First-principles data

Compound; System; Functional; Remark; Result
Ti adatom on a free-standing 1T-PtS2 monolayer with a nearest-neighbour S divacancy across the layer, one vacancy in the top and one in the bottom face; -; RPBE on r²SCAN+rVV10 geometries; "the same calculation in r2SCAN+rVV10 missed its lab check; may not be converged; the empty opening is metastable"; energy relative to the free atom (at the transition state for passing through) -5.16 eV
isolated Nb atom on a suspended pristine 1H-WSe2 monolayer; -; rev-vdW-DF2 on r²SCAN+rVV10 geometries; the same calculation in r2SCAN+rVV10 missed its lab check; energy relative to the free atom (at the transition state for passing through) -1.46 eV
free-standing h-BN monolayer with one N vacancy and one Br atom on its surface; the relaxed defect's two sides differ, and one is called the upper; r²SCAN+rVV10; r2SCAN+rVV10 missed the one such barrier measured; "energy relative to the free atom (at the transition state for passing through) 2.55 eV; energy relative to ½ Br2 (at the transition state for passing through) 3.70 eV; energy relative to an adatom on the pristine sheet (at the transition state for passing through) 3.07 eV"
one Al atom on free-standing graphene with a six-atom hole (one ring) whose 6 rim atoms each carry one F; -; HSE06+rVV10 on r²SCAN+rVV10 geometries; the same calculation in r2SCAN+rVV10 missed its lab check; "energy relative to the free atom (at the transition state for passing through) -0.36 eV; energy relative to an adatom on the pristine sheet (at the transition state for passing through) 0.78 eV"
Na single atom on pristine 1T-phase ZrS2 monolayer, free-standing; -; rev-vdW-DF2 on r²SCAN+rVV10 geometries; "the same calculation in r2SCAN+rVV10 missed its lab check; may not be converged"; energy relative to the free atom (at the transition state for passing through) 1.99 eV
single Pd adatom on suspended single-layer 1H-MoS2 in which one vertical S pair is replaced by O; -; rev-vdW-DF2 on r²SCAN+rVV10 geometries; the same calculation in r2SCAN+rVV10 missed its lab check; "energy relative to the free atom (at the transition state for passing through) 2.87 eV; energy relative to an adatom on the pristine sheet (at the transition state for passing through) 5.21 eV"
Al single atom + V_S(top) in free-standing 1T-TiS2 monolayer; -; rev-vdW-DF2 on r²SCAN+rVV10 geometries; the same calculation in r2SCAN+rVV10 missed its lab check; "energy relative to the free atom (at the transition state for passing through) -1.57 eV; energy relative to an adatom on the pristine sheet (at the transition state for passing through) 1.71 eV"
one Ru atom on free-standing monolayer 1H-WS2 with two S vacancies, one in each face and as close as they can be; -; rev-vdW-DF2 on r²SCAN+rVV10 geometries; "the same calculation in r2SCAN+rVV10 missed its lab check; the saddle is unconfirmed"; "energy relative to the free atom (at the transition state for passing through) -1.56 eV; energy relative to an adatom on the pristine sheet (at the transition state for passing through) 1.31 eV"
Bi single atom + V_S(top) in free-standing 1T-SnS2 monolayer; -; r²SCAN+rVV10; "this method missed its lab check; may not be converged"; "energy relative to the free atom (at the transition state for passing through) 0.20 eV; energy relative to bulk Bi (at the transition state for passing through) 2.74 eV; energy relative to an adatom on the pristine sheet (at the transition state for passing through) 0.93 eV"
one Cu atom on a free-standing 1H-MoSe2 sheet with an O impurity on one Se site of the upper surface; -; HSE06+rVV10 on r²SCAN+rVV10 geometries; "the same calculation in r2SCAN+rVV10 missed its lab check; the path crosses beside the opening"; "energy relative to the free atom (at the transition state for passing through) 0.51 eV; energy relative to an adatom on the pristine sheet (at the transition state for passing through) 1.77 eV"
single Mo adatom on suspended graphene containing a H-passivated divacancy, one H on each of its 4 edge atoms; -; RPBE on r²SCAN+rVV10 geometries; the same calculation in r2SCAN+rVV10 missed its lab check; "energy relative to the free atom (at the transition state for passing through) 2.09 eV; energy relative to an adatom on the pristine sheet (at the transition state for passing through) 1.91 eV"
one Hf atom on a free-standing 1H-WS2 sheet with an O impurity on one S site of the upper surface; -; RPBE on r²SCAN+rVV10 geometries; the same calculation in r2SCAN+rVV10 missed its lab check; "energy relative to the free atom (at the transition state for passing through) 1.38 eV; energy relative to an adatom on the pristine sheet (at the transition state for passing through) 2.71 eV"
Ga single atom on pristine 1T-phase HfSe2 monolayer, free-standing; -; r²SCAN+rVV10; "this method missed its lab check; may not be converged"; "energy relative to the free atom (at the transition state for passing through) 1.39 eV; energy relative to bulk Ga (at the transition state for passing through) 4.42 eV"
Y adatom on a free-standing 1H-NbS2 monolayer containing a single top-layer S vacancy; -; r²SCAN+rVV10 on rev-vdW-DF2 geometries; "this method missed its lab check; noisy, as this method makes the sheet falsely magnetic"; "energy relative to the free atom (at the transition state for passing through) -3.47 eV; energy relative to an adatom on the pristine sheet (at the transition state for passing through) 3.56 eV"
isolated Hf atom on a suspended pristine 1H-MoSe2 monolayer; -; HSE06+rVV10 on r²SCAN+rVV10 geometries; "the same calculation in r2SCAN+rVV10 missed its lab check; the top is a crossing of two electronic states; a lower path may be missing; the highest hop lies on one face, not in the crossing"; energy relative to the free atom (at the transition state for passing through) -1.92 eV
single chromium adatom on suspended monolayer InSe without defects; -; rev-vdW-DF2 on r²SCAN+rVV10 geometries; "the same calculation in r2SCAN+rVV10 missed its lab check; the top is a crossing of two electronic states"; energy relative to the free atom (at the transition state for passing through) -0.93 eV
one Pt atom on free-standing monolayer 1H-MoS2 with Re in place of one Mo; -; r²SCAN+rVV10; "this method missed its lab check; the top is a crossing of two electronic states"; "energy relative to the free atom (at the transition state for passing through) 0.48 eV; energy relative to bulk Pt (at the transition state for passing through) 6.59 eV; energy relative to an adatom on the pristine sheet (at the transition state for passing through) 3.59 eV"
Cr single atom on pristine 1T-phase ZrS2 monolayer, free-standing; -; rev-vdW-DF2 on r²SCAN+rVV10 geometries; "the same calculation in r2SCAN+rVV10 missed its lab check; may not be converged"; energy relative to the free atom (at the transition state for passing through) -0.38 eV
one W atom on free-standing pristine monolayer 1H-WSe2; -; HSE06+rVV10 on r²SCAN+rVV10 geometries; the same calculation in r2SCAN+rVV10 missed its lab check; energy relative to the free atom (at the transition state for passing through) -0.64 eV
Ag single atom on pristine 1T-phase HfS2 monolayer, free-standing; -; r²SCAN+rVV10; "this method missed its lab check; may not be converged"; "energy relative to the free atom (at the transition state for passing through) 1.93 eV; energy relative to bulk Ag (at the transition state for passing through) 5.09 eV"
Ni single atom on pristine 1T-phase PtSe2 monolayer, free-standing; -; HSE06+rVV10 on r²SCAN+rVV10 geometries; "the same calculation in r2SCAN+rVV10 missed its lab check; may not be converged"; energy relative to the free atom (at the transition state for passing through) -0.78 eV
one Sc atom on free-standing pristine monolayer GaS; -; RPBE on r²SCAN+rVV10 geometries; "the same calculation in r2SCAN+rVV10 missed its lab check; the highest hop lies on one face, not in the crossing"; energy relative to the free atom (at the transition state for passing through) -0.55 eV
Mo adatom on a free-standing 1T-TiS2 monolayer with a nearest-neighbour S divacancy across the layer, one vacancy in the top and one in the bottom face; -; HSE06+rVV10 on r²SCAN+rVV10 geometries; "the same calculation in r2SCAN+rVV10 missed its lab check; the empty opening is metastable"; "energy relative to the free atom (at the transition state for passing through) -2.79 eV; energy relative to an adatom on the pristine sheet (at the transition state for passing through) 1.08 eV"
one Hf atom on a free-standing 1H-MoS2 sheet with an O impurity on one S site of the upper surface; -; HSE06+rVV10 on r²SCAN+rVV10 geometries; the same calculation in r2SCAN+rVV10 missed its lab check; "energy relative to the free atom (at the transition state for passing through) -2.45 eV; energy relative to an adatom on the pristine sheet (at the transition state for passing through) 0.19 eV"
one Mo atom on free-standing monolayer 1H-MoS2 with Nb in place of one Mo; -; rev-vdW-DF2 on r²SCAN+rVV10 geometries; the same calculation in r2SCAN+rVV10 missed its lab check; "energy relative to the free atom (at the transition state for passing through) -0.67 eV; energy relative to an adatom on the pristine sheet (at the transition state for passing through) 1.04 eV"
one Ta atom on free-standing pristine hexagonal bilayer SiO2; -; RPBE on r²SCAN+rVV10 geometries; "the same calculation in r2SCAN+rVV10 missed its lab check; a lower path may be missing"; energy relative to the free atom (at the transition state for passing through) 1.51 eV
Li single atom + V_Se(top) in free-standing 1T-HfSe2 monolayer; -; r²SCAN+rVV10; "this method missed its lab check; may not be converged"; "energy relative to the free atom (at the transition state for passing through) -0.68 eV; energy relative to bulk Li (at the transition state for passing through) 0.94 eV; energy relative to an adatom on the pristine sheet (at the transition state for passing through) 2.01 eV"
one Ni atom on a free-standing 1H-WSe2 sheet with an O impurity on one Se site of the upper surface; -; HSE06+rVV10 on r²SCAN+rVV10 geometries; the same calculation in r2SCAN+rVV10 missed its lab check; "energy relative to the free atom (at the transition state for passing through) 0.65 eV; energy relative to an adatom on the pristine sheet (at the transition state for passing through) 2.43 eV"
K single atom on pristine 1T-phase SnS2 monolayer, free-standing; -; rev-vdW-DF2 on r²SCAN+rVV10 geometries; "the same calculation in r2SCAN+rVV10 missed its lab check; may not be converged"; energy relative to the free atom (at the transition state for passing through) 1.85 eV
single tungsten adatom on a suspended hexagonal SiO2 bilayer without defects; -; rev-vdW-DF2 on r²SCAN+rVV10 geometries; "the same calculation in r2SCAN+rVV10 missed its lab check; the top is a crossing of two electronic states"; energy relative to the free atom (at the transition state for passing through) 0.89 eV
one Zr atom on free-standing pristine monolayer 1H-MoS2; -; HSE06+rVV10 on r²SCAN+rVV10 geometries; the same calculation in r2SCAN+rVV10 missed its lab check; energy relative to the free atom (at the transition state for passing through) -1.19 eV
Br/graphene (single atom, free-standing sheet, C₆-ring vacancy with its 6 edge atoms replaced by O); -; r²SCAN+rVV10; r2SCAN+rVV10 missed the one such barrier measured; "energy relative to the free atom (at the transition state for passing through) 0.40 eV; energy relative to ½ Br2 (at the transition state for passing through) 1.56 eV"